Task: estimate the HSE06+D3(BJ) result for an O-vacancy–2H complex near the interface of an amorphous Al$_2$O$_3$ overlayer on monolayer WSe$_2$ (1.7 Å from interface 1 on the amorphous Al$_2$O$_3$ side) (remark: one site in one model; a lower structure may be missing; includes a wider rearrangement of the stack; not checked against measurements).
Answer: binding energy (positive if bound) relative to 2 separate atoms of interstitial H 4.8 Å into the amorphous Al2O3 (Fermi level at the VBM of monolayer WSe2) 0.20 eV